Simulation summary

1. bixbyite Y₂O₃, N–H defect pair (N_O–Hᵢ), charge -1, spin 1/2, about C1 symmetry, nucleus: Y with 6 O at 2.24 to 2.39 Å, 3.78 Å from the atom with the most spin: HSE06 (remark: this charge is never the stable one) net unpaired spin inside the atomic Voronoi polyhedron 0.142 electrons, Ns↑ − Ns↓ in the atom's PAW sphere 0.006 electrons, net p-electron spin within the atom's projector augmented-wave sphere 0.021 electrons, d contribution to the site's PAW-sphere spin magnetisation 0.067 electrons, f-orbital spin population in the atom's PAW sphere 0.004 electrons
2. aqueous peracetic acid–HF oxidation of the Si–Si bond of SiH₂(OH)–SiH₃ as a molecular model of silicon, 3 further explicit waters, etchant at 1 mol/L, its parts already together, multistep oxidation: r²SCAN-D4/SMD//B3LYP-D4 (remark: this method missed its lab check) activation free energy at 25 °C (largest rise from the reactants or any earlier minimum) 55.9 kJ/mol, log₁₀(k_TST/s⁻¹) per bond (25 °C, [preassociated etchant] = 1 M) 3.0
3. Mo substituting for Si at the coincidence interface of tetragonal WSi₂(110) with Ti-terminated TiN(111), one solute atom per 0.71 nm², matched at 4:9 surface cells, rotated by 0.2°, TiN strained by 1.2% and 0.4%: PBEsol (remark: the same calculation in r2SCAN missed its lab check; an idealized interface, with no sites tried inside the TiN; the conductor would break within itself first) Rice-Wang ΔW_sep per solute, solute retained on the cleaved WSi₂ surface (< 0 embrittling) -0.91 eV
4. Zn₂SiO₄ (amorphous), reaction Zn-O + HF → Zn-F + H-O of one molecule with one Zn-O bond, at one 2.04 Å bond picked for a low transition state, with the attacked Zn bonded to 5 O, and the leaving O to 1 Si and 2 Zn at angles of 104° and 125° to the bond: PBE0-D3(BJ) on r²SCAN+rVV10 geometries (remark: a learned potential made the glass) calculated Eg(Γ) before the molecule arrives 4.85 eV
5. periclase (MgO), Ti–vacancy defect pair (Ti_Mg–V_Mg), charge 0, atom: Ti with 6 O at 1.89 to 2.12 Å, part of the defect: HSE06 ΔSCF on r²SCAN geometries (remark: such values missed their lab check, which had only other elements) Ti 2p core-level binding energy shift relative to substitutional Ti on the Mg site in charge state +2 -1.01 eV
6. amorphous In-Ga-Zn-O (In:Ga:Zn = 1:2:1), O atom (bonded to 1 In, 1 Ga and 1 Zn at 1.85 to 2.18 Å), defect-free, quenched sample 8: HSE06 on r²SCAN geometries (remark: such values missed their lab check; a learned potential made the glass) ¹⁷O quadrupole coupling C_Q (eQV_zz/h) 6.31 MHz
7. adsorbate-free Rh(111) surface, ordered monolayer of the phosphonic acid C18H39O3P (R-PO(OH)2 → RPO3* + H2, R = octadecyl), 4.02 molecules per nm², 1 per cell: rev-vdW-DF2 (remark: this kind of calculation missed its lab check; such changes were mostly too negative) overlayer-induced change in work function ΔW -1.12 eV
8. Br on one top-plane N site of the N-terminated ε-TaN(101̄1) surface, Br relaxes off the site: rev-vdW-DF2 (remark: this method missed its lab check on pure metals) substitution energy of Br for N, Br from gaseous HBr minus ½ H₂, N returned to gaseous NH₃ minus 3/2 H₂ -0.22 eV, E_seg (vs. equivalent site 4.8 Å deep, negative when this site is preferred) -7.78 eV
9. elementary step SiH₂I₂* → SiH₂I* + I* on the Ni/Si-terminated NiSi(111) surface precovered by 1.9 Me-amd nm⁻², 1.54 nm² cell, Me-amd: N,N'-dimethylacetamidinate: optB88-vdW//rev-vdW-DF2 (remark: the same calculation in rev-vdW-DF2 missed its lab check on clean surfaces' barriers; the saddle has no imaginary mode on a rigid slab; the layer rearranges into a higher form than its reference, and a lower one may exist; the search may have missed a lower arrangement of the layer; the barrier may be too low, as DFT didn't follow the whole path) ETS relative to the gas-phase reactant -1.06 eV
10. gas-phase formation of Al(SiCl₃)(CH₃)Cl and SiCl₃CH₃ from Al(CH₃)₂Cl and Si₂Cl₆ by silylation: transition-state theory with Eckart tunneling on r²SCAN-D4//ωB97X-D3(BJ) (remark: not checked against measurements) log10 of the high-pressure-limit rate constant (cm³ molecule⁻¹ s⁻¹) at 100 °C -31.3, log10 of the high-pressure-limit rate constant (cm³ molecule⁻¹ s⁻¹) at 200 °C -28.1, log10 of the high-pressure-limit rate constant (cm³ molecule⁻¹ s⁻¹) at 300 °C -26.0, log10 of the high-pressure-limit rate constant (cm³ molecule⁻¹ s⁻¹) at 400 °C -24.4
11. amorphous In-Ga-Zn oxide (In:Ga:Zn = 4:1:1), O atom (bonded to 2 In and 2 Zn; 2.21 Å from the defect) at interstitial H (charge -1; as a hydroxyl; nearest metals Zn at 2.3 Å, In at 2.6 Å, In at 2.6 Å, Zn at 2.9 Å and In at 3.0 Å): HSE06 on r²SCAN geometries (remark: such values missed their lab check; a learned potential made the glass; it may ionize in a larger cell; metals trap two of the electrons, and in HSE06 such forms are almost never as stable as charge +1) ¹⁷O quadrupole coupling C_Q (eQV_zz/h) 1.69 MHz
12. theta-Al2O3 in C2/m, vacancy of Al, on the Al site with 4 O neighbours at a mean 1.77 Å, net spin 2 μB at charge -1 and 1 μB at charge -2, in a metastable form at charge -1: HISS mass-weighted displacement ΔQ between charge states -1 and -2 1.62 amu^½ Å, largest atomic displacement between the -1 and -2 charge states 0.14 angstrom
13. N penetration into TiSi(210) (Si/Ti termination), axes b < c < a, the most weakly bound atom of an adsorbed layer of 5.1 N atoms/nm² (5 per cell), with the others left on the surface, from its most stable site on the surface to that up to 2.15 Å deep: BEEF-vdW on rescaled rev-vdW-DF2 geometries (remark: not checked against measurements) overall electronic energy barrier (w/o ZPVE) 1.20 eV
14. added cobalt atom in amorphous SiOₓ at x = 1.5, charge +1, mean over cells' lowest sites: r2SCAN (remark: this method missed its lab check; the glass is a bond-switching model) shortest Co–X distance (X = any atom) 2.09 angstrom
15. rhombohedral perovskite LaAlO₃, As interstitial (Asᵢ): r²SCAN with HSE06 band edges (remark: a lower state may be missing; such peaks were too low in GaN) PL band maximum ħω_max for radiative capture of a CBM electron in charge state +3 1.15 eV
16. fluorinated m-HfO₂(001) with 7.6 bridging F/nm², F atom (in F3Si; bonded to Si, and to Hf of the surface) of reacted SiF4 (split into F3Si (on Hf and O) and F (on Hf)), coverage 0.95 per nm²: PBEsol ΔSCF on r²SCAN+rVV10 geometries (remark: not checked against measurements; one of several forms of this termination; the surface is metastable, as it has a lower form; other products may be lower) chemical shift ΔEb of the fluorine 1s binding energy relative to fluorine bonded to silicon in SiF₄ vapour -0.93 eV
17. the reactant complex of the gas-phase protolysis TaF5 + CH3CH2OH → Ta(CH3CH2O)F4 + HF, singlet: PW6B95-D3(BJ)//ωB97X-D3(BJ) (remark: not checked against measurements) enthalpy at 298 K with respect to the infinitely separated reactants -106.9 kJ/mol
18. RhCl(CO)₂* on Al/Rh-terminated RhAl(110) with Rh* preadsorbed at 15.8 nm⁻², 1.01 nm² cell: rev-vdW-DF2 (remark: the surface itself rearranges) adsorbate net charge from Bader charge analysis -0.50 e, adsorbate-induced work function change 0.39 eV, ω_max of the adsorbate (harmonic) 1827 cm^-1
19. InGaZnO₄ in the R3m structure with 11.1% Re occupancy of the Zn positions (dopant density 1.4×10²¹ cm⁻³), crystal with Ga and Zn in separate layers, periodic array of neutral dopants, at the undoped r2SCAN lattice, site symmetry 1, no spin-orbit coupling: HSE06 on r²SCAN geometries (remark: this method missed its lab check; another form is close in energy, and other methods may prefer it) calculated shift in bandgap energy from the undoped to the doped crystal (host-like band edges) 0.058 eV
20. aqueous cleavage of the Si-Si bond of SiF-Si under the dimer of a nine-atom cage cut from Si(100) and capped with H (a cluster model of silicon) by water, 3 further explicit waters, in pure water, an alternative to the lowest path found, associative path: LC-ωPBE-D3(BJ)/SMD//B3LYP-D4 (remark: this method missed its lab check; rough, as a constrained structure stands in for a saddle) activation free energy at 25 °C (largest rise from the reactants or any earlier minimum) 102.6 kJ/mol
21. amorphous gallium-zinc oxide (1:2 Ga:Zn), O atom (neighbours Ga at 1.89 Å (which has 4 O), Ga at 1.90 Å (4 O), Zn at 1.97 Å (4 O)), defect-free, quenched sample 5, 1 eV broadening, energy scale calibrated to ZnO's measured peak: r²SCAN with half a core hole (remark: such values missed their lab check; a learned potential made the glass) rising-edge energy at 0.25 Mb in the O K-edge absorption spectrum 532.50 eV, center of mass of the O K-edge XAS spectrum between 528 and 548 eV 538.99 eV, oxygen K-edge absorption peak energy (1st of 3 peaks) 535.9 eV, O K-edge XAS peak position (peak 2 of 3) 539.1 eV, energy of the 3rd of 3 peaks in the O K-edge XAS spectrum 541.2 eV
22. amorphous Ga2O3, Ga atom (neighbours O at 1.83, 1.88, 1.89 and 1.89 Å; H at 2.19 Å; nearest metal Ga at 2.82 Å; 2.07 Å from the defect) at an O vacancy holding one H (charge 0; as H on metal; the missing O was bonded to 3 Ga; nearest metals Ga at 1.9 Å, Ga at 2.1 Å, Ga at 2.1 Å, Ga at 3.1 Å and Ga at 3.6 Å): r2SCAN (remark: not checked against measurements; a learned potential made the glass; this method's Ga and In couplings were 30 to 70% too small in two measured radicals; the isotropic part lacks core polarization; this form is never the stable one in HSE06) isotropic component of the ⁶⁹Ga hyperfine coupling tensor 293 MHz, ⁶⁹Ga hyperfine tensor principal component with the smallest absolute value 288 MHz, ⁶⁹Ga HFC tensor principal value of intermediate magnitude 288 MHz, ⁶⁹Ga hyperfine principal value (largest in magnitude) 303 MHz
23. a-HfO₂-coated a-InGa₃Zn₂O₈, O atom (bonded to 1 H at 1.00 Å, 1 Ga at 1.88 Å and 1 In at 2.12 Å; bonded to the added H; 2.5 Å into the amorphous InGa3Zn2O8 from the interface) at a Ga vacancy with added 2 H (charge -1; 2.9 Å into the amorphous InGa3Zn2O8 from the interface) in a stack: r²SCAN ΔSCF on HSE06 geometries (remark: atoms' shifts narrowly missed their lab check; one small model of the interface; includes a wider rearrangement of the stack) O 1s CLS vs. mean BE inside defect-free a-InGa₃Zn₂O₈ 0.82 eV
24. CH3CH2I adsorbed on Ru(0001) precovered with 2.9 PF3 per nm², 1.02 nm² cell: rev-vdW-DF2 adsorbate net charge from Bader charge analysis 0.25 e, adsorbate-induced work function change -0.86 eV, ω_max of the adsorbate (harmonic) 3046 cm^-1